Computed values

Al4PSbAs2 (space group I-4) by r2SCAN meta-GGA (remark: doubtful: it includes the strain energy of another functional's geometry) → Al4PAs3–Al4PSb3 mixing energy (I-42m endmembers as reference) 20.16 meV/atom
PbSnSe3 (space group R3m), sheet, 2 layers by vdW-DF-cx (remark: doubtful) → vacuum work function 5.82 eV
Si2GeC (space group P-4m2) by PET-OMat-S (machine-learned potential) → atomic volume 15.3 A^3/atom
W2NbS3Se3 (space group Cm), nanosheet, 2 monolayers by DFT-LDA → calculated band-gap energy 0.00 eV
Bi2O2S (space group I4/mmm), (100) surface, 7.6 Å film by GGA-PBE → E_vac − E_CBM 3.22 eV
YOCl (space group P4/nmm), (101) surface, 13.2 Å film by GGA-PBE → E_vac − E_CBM 1.90 eV
WTaSi4 (space group C2/m) by GGA-PBE → D(E) averaged from about 0.2 eV below to about 0.2 eV above E_F 0.240 states/eV per atom
Zr2HfN3(110) surface (space group I4/mmm), 9.1 Å thick film by r2SCAN meta-GGA → D(E) averaged from about 0.2 eV below to about 0.2 eV above E_F 0.372 states/eV per atom